First-principles data

Compound; Space group; System; Theory; Remark; Result
Li2Ba2BiSb; Imma, No. 74; biaxial ε∥ = -2%, (001) plane; MACE-MPA-0 (machine-learned potential); -; "elastic strain energy 5.048 meV per atom; average of the two in-plane principal stresses (tension taken as positive) -1.282 GPa"
Sn3S2Te4; P3m1; +4.5% uniaxial strain along [11-20], other dimensions held; r2SCAN+D3(BJ); doubtful; elastic strain energy 12.73 meV per atom
C18H12N4; P-1, No. 2; +3% biaxial strain in (001), no Poisson relaxation; rVV10; -; "elastic strain energy 1.566 meV per atom; average of the two in-plane principal stresses (tension taken as positive) 0.685 GPa"
Y3ScO6; R-3, No. 148; +2.25% biaxial strain in (10-10), no Poisson relaxation; PET-OMAD-S (machine-learned potential); -; "elastic strain energy 14.31 meV per atom; average of the two in-plane principal stresses (tension taken as positive) 7.027 GPa"